Task: estimate the optB88-vdW//rev-vdW-DF2 result for CH₃CH₂I* dissociation into CH₃CHI* + H* on the Mo(110) surface at an acac coverage of 2.3 nm⁻² (1.75 nm² cell, acac: acetylacetonate) (remark: the same calculation in rev-vdW-DF2 missed its lab check on clean surfaces' barriers; the layer has a lower arrangement that the search missed).
Answer: activation barrier from the adsorbed reactant 1.09 eV

Q: What does rev-vdW-DF2 give for the dissociation of adsorbed Al(CH₃)₂Cl into adsorbed Al(CH₃)Cl and CH₃ on mixed Al/Co-terminated CoAl(110) precovered with 14.3 aluminum atoms per nm² (periodic surface cell of 0.91 square nanometres) (remark: this method missed its lab check on clean surfaces' barriers; it may split as it lands)?
A: The activation barrier from the adsorbed reactant is 0.08 eV.

Task: estimate the RPBE//rev-vdW-DF2 result for the reaction Al(CH3)(Cp)* → Al(Cp)* + CH3* on Al/Ru-terminated RuAl(110) (remark: an adsorbate's ring lies on the surface, and has nearly left its metal).
Answer: activation barrier from the adsorbed reactant 0.75 eV

Task: estimate the rev-vdW-DF2 result for the reaction NH2N* → NHN* + H* on Pt(111) (remark: this method missed its lab check).
Answer: activation barrier from the adsorbed reactant 0.89 eV

Task: estimate the r2SCAN+rVV10//rev-vdW-DF2 result for the reaction Ir(CH2CHCHCH2)(Cp)* → Ir(cyclo[CCHCHCHCH])(CH2CHCHCH2)* + H* on Ir(211) precovered with 1.6 (Cp) per nm² (periodic surface cell of 1.82 square nanometres) (remark: the same calculation in rev-vdW-DF2 missed its lab check on clean surfaces' barriers; the barrier may be too high, as the path starts above the reactants' lowest state).
Answer: activation barrier from the adsorbed reactant 0.64 eV, energy of the transition state relative to the gas-phase reactant -3.67 eV and energy of the transition state less that on the clean surface, both relative to the gas 1.14 eV

Q: What does RPBE//rev-vdW-DF2 give for BH₃* dissociation into BH₂* + H* on the Ru(10-15) surface at an acac coverage of 1.8 nm⁻² (1.69 nm² cell, acac: acetylacetonate) (remark: the barrier may be too high, as the path starts above the reactants' lowest state)?
A: The activation barrier from the adsorbed reactant is 0.49 eV and the reverse activation barrier from the separately adsorbed products is 0.91 eV.

Q: What does rev-vdW-DF2 give for SiCl₂I* dissociation to SiClI* + Cl* on the CoSi₂(110) surface exposing both Co and Si (remark: this method missed its lab check)?
A: The activation barrier from the adsorbed reactant is 0.39 eV.

Q: What does optB88-vdW//rev-vdW-DF2 give for the reaction SiHF2* → SiF2* + H* on Si/Ti-terminated Ti5Si3(0001) (remark: the same calculation in rev-vdW-DF2 missed its lab check; the program warned about an electronic state)?
A: The activation barrier from the adsorbed reactant is 0.34 eV.

Q: What does rev-vdW-DF2 give for the reaction AlH2(N(CH3)3)* → AlH(N(CH3)3)* + H* on Al/Cu-terminated θ-CuAl2(101) (remark: this method missed its lab check)?
A: The activation barrier from the adsorbed reactant is 0.18 eV.

Q: What does r2SCAN+rVV10//rev-vdW-DF2 give for the reaction MoBr3* → MoBr2* + Br* on Si-terminated Mo3Si(110) precovered with 17.7 Si per nm² (1.35 nm² cell) (remark: the same calculation in rev-vdW-DF2 missed its lab check on clean surfaces' barriers; the surface itself rearranges; an adsorbed state may be short-lived; the search may have missed a lower arrangement of the layer)?
A: The activation barrier from the adsorbed reactant is 0.09 eV.

Task: estimate the RPBE//rev-vdW-DF2 result for the reaction Co(iPr-dad)2* → Co(CH3CH(CH3)NCHCNCH(CH3)CH3)(iPr-dad)* + H* on Co/Si-terminated CoSi(100) precovered with 10.2 H per nm² (1.56 nm² cell, iPr-dad: 1,4-diisopropyl-1,4-diazabutadiene) (remark: the reactant is unbound in this method, so this means little).
Answer: activation barrier from the adsorbed reactant 2.31 eV

Task: estimate the optB88-vdW//rev-vdW-DF2 result for the elementary reaction Si₃H₈* → SiH₃SiH₂SiH₂* + H* on the Si-terminated (111) surface of C54-phase TiSi₂ at a preadsorbed I coverage of 5.9 nm⁻² (periodic surface cell of 1.36 square nanometres) (remark: the same calculation in rev-vdW-DF2 missed its lab check on clean surfaces' barriers; it may split as it lands; the layer has a lower arrangement that the search missed; the layer rearranges into a higher form than its reference, and a lower one may exist).
Answer: activation barrier from the adsorbed reactant 0.76 eV

Q: What does r2SCAN+rVV10//rev-vdW-DF2 give for *C₂H₅ → *C₂H₄ + *H over Rh(100) (remark: the same calculation in rev-vdW-DF2 missed its lab check)?
A: The activation barrier from the adsorbed reactant is 0.21 eV.

Task: estimate the rev-vdW-DF2 result for the fragmentation of adsorbed Al(CH₃)F into AlF and CH₃ adspecies on Al-terminated Ni₂Al₃(10-11) (remark: this method missed its lab check; the barrier may be too low, as DFT didn't follow the whole path).
Answer: activation barrier from the adsorbed reactant 0.46 eV

Task: estimate the r2SCAN+rVV10//rev-vdW-DF2 result for AlClI₂* → AlClI* + I* on Al/Cu-terminated η2-CuAl(001) (axes b < c < a) (remark: the same calculation in rev-vdW-DF2 missed its lab check).
Answer: activation barrier from the adsorbed reactant 0.45 eV and energy of the transition state relative to the gas-phase reactant -2.08 eV

Q: What does rev-vdW-DF2 give for the reaction SiH3N(CH3)2* → N(CH3)2* + SiH3* on Ni-terminated δ-Ni2Si(100) (axes b < a < c) precovered with 5.7 Cl per nm² (1.05 nm² cell) (remark: this method missed its lab check on clean surfaces' barriers; the layer rearranges into a higher form than its reference, and a lower one may exist; it may split as it lands)?
A: The activation barrier from the adsorbed reactant is 0.71 eV.